Computed values

Within r2SCAN meta-GGA, the (100) PbScY surface (I4/mmm) (6.7 Å thin film) is found to have a density of electronic states g(E) within roughly 0.2 eV on either side of the Fermi level of 1.239 states/eV per atom.